First-principles data

compound; case; functional; remark; segregation energy from the film's middle (negative if favorable) [eV per Ti]
substrate-free ZrO₂ film with a thickness of 6 cation layers, cut parallel to the (111) plane of the polar Pca21 crystal; polar axis c, with 1 × (OH⁻ added on the positive face and H⁺ added on the negative face), doped with 1 Ti for Zr per 46 Å² cell, dopants in the outermost cation layer at the polarization's negative face; PBEsol on r2SCAN+rVV10 geometries; the same calculation in r2SCAN+rVV10 missed its lab check; -0.228
vacuum-separated HfO₂ (001) slab containing 6 cation planes and constructed from the antipolar orthorhombic structure (space group Pbca); indexed on a 10.0 × 5.2 × 5.0 Å cell, clean surfaces, 1 Ti substituting for Hf per 52 Å² cell, dopants in the surface cation layer; one-shot HSE06 on r2SCAN+rVV10 orbitals and geometries; the same calculation in r2SCAN+rVV10 missed its lab check; -1.067